Simulation summary

AlCu₂InO₄ (space group C2/m, monoclinic), (010) face, film 4.6 angstroms in thickness
functional: WC
EA: 4.5 eV

N₄PbSi₂ (space group I-42d, tetragonal)
functional: HSE06+D3(BJ)
calculated HOMO-LUMO gap: 2.022 eV

Zr2CoNiSi4 (space group Pm), Hf substituting for Zr (next to 2 Ni, 7 Si and 4 Zr), 25% Hf
functional: GGA-PBE
DOS near E_F (about ±0.4 eV): 0.397 states/eV per atom

WC-type CTa
functional: DFT-LDA
lattice parameter a: 3.003 Å
unit cell dimension c: 2.843 Å

Mg2Cd2SeTe3 (space group C2), Al substituting for Cd, 1 in 8
functional: r²SCAN
lattice parameter a: 14.24 Å
b-axis length: 6.394 Å
unit cell dimension c: 6.395 Å
average bond length at the dopant site (4 nearest neighbors): 2.691 Å
ΔV_atom/V_atom: -0.102 %

N₅Nb₂Ta₂Ti (space group C2/m, monoclinic), (100) face, film 6.9 angstroms in thickness
functional: GGA-PBEsol
average nearest-neighbour interatomic distance: 2.064 Å
height difference between the highest and lowest nuclei in the film: 6.233 Å
minimum distance between any two atoms: 1.972 Å

ordered HfS₁.₅Se₀.₅ (space group Cm, monoclinic), free-standing 2D crystal, N = 3 layers
functional: PBE0@PBE
EA: 4.5 eV

Cd2MgZnTe4 (space group I-4)
functional: GLLB-SC
effective mass of electrons: 0.12 mₑ

AlCoNbTa (space group F-43m, cubic), W_Nb, 1 of 8 replaced
functional: PET-OMat-S (machine-learned potential)
substitutional energy: -0.1 eV

AlB₄GaN₆ (space group Pm, monoclinic), Ge_B (site 1 of 4), 1 of 8 replaced
functional: DFT-LDA
remark: doubtful
total spin moment per cell: 0.365 Bohr magnetons
largest atomic spin magnetic moment: 0.039 Bohr magnetons

ordered CdSe₀.₂Te₀.₈ (space group R3m, rhombohedral), (010) face, film 9.1 angstroms in thickness
functional: DFT-LDA
remark: doubtful: it includes the strain energy of another functional's geometry
surface formation energy: 0.3 J/m2

B20 NiSi (space group P213), (001) surface, 4.5 Å film
functional: DFT-LDA
surface formation energy: 1.5 J/m2

B20 PtAl (space group P213), neutral Al vacancy, 32-atom cell, Pt-rich
functional: GGA-PBE
formation enthalpy: 0.9 eV

CdMgO₈Se₂ (space group C2/m, monoclinic)
functional: PBE+D3
effective mass of electrons: 0.41 mₑ

AlBN₂ (space group P-4m2, tetragonal), O_N, -1% biaxial strain in the (001) plane (indexed on the ordered cell), 6.25% O doping
functional: PW91
remark: doubtful: the moment doesn't fit the electron count, so bands are partly filled on this k-mesh
total spin moment per cell: 0.592 Bohr magnetons
largest atomic spin magnetic moment: 0.141 Bohr magnetons

ordered InP₀.₅Sb₀.₅ (space group R3m, rhombohedral)
functional: GGA-PBEsol
atomic volume: 30 A^3/atom